First-principles data

When a t-HfO2 (101) slab in vacuum (P42/nmc, 5 cation layers) (Miller indices based on a 3.6 × 3.6 × 5.2 Å unit cell, replacement of 3 O with 2 N, 1 such per 45 Å² cell on each surface) is calculated with PBEsol on r²SCAN+rVV10 geometries (remark: not checked against measurements; it may have no barrier to the lower form; only metastable), the γ_surf (mean of both faces, relative to the crystal and free NH3 and H2O at 0 K) is 2.89 J m⁻², the E − E_ref (ref.: bulk monoclinic P21/c with isolated NH3 and H2O at 0 K) is 941.3 meV per cation, the reaction energy per 3 O replaced by 2 N in the bare film, consuming NH3 and releasing H2O (negative if favorable) is 4.600 eV and the abs(E_vac(top face) − E_vac(bottom face)) is 0.00 eV.

When a freestanding Hf0.5Zr0.5O2 membrane with (-111) faces and 8 cation layers, derived from the monoclinic P21/c polymorph (Hf/Zr/Hf/Zr plane sequence, 4 O replaced per side per 44 Å² cell, with 2 F for every O removed) is calculated with LDA on r²SCAN+rVV10 geometries (remark: not checked against measurements), the γ_surf (mean of both faces, relative to the crystal and free HF and H2O at 0 K) is -1.19 J m⁻², the E − E_ref (ref.: bulk monoclinic P21/c with isolated HF and H2O at 0 K) is -204.3 meV per cation, the total-energy change per oxygen atom of the bare film replaced by 2 F, with uptake of HF and release of H2O (exothermic if negative) is -1.737 eV and the abs(E_vac(top face) − E_vac(bottom face)) is 0.29 eV.